| Crystal | Symmetry | Case | Method | DOS near E$_{F}$ (about ±0.2 eV) [states/eV per atom] |
|---|---|---|---|---|
| As4 La1 Sc3 | #65 | on the lattice of LaY3As4 | TM | 0.118 |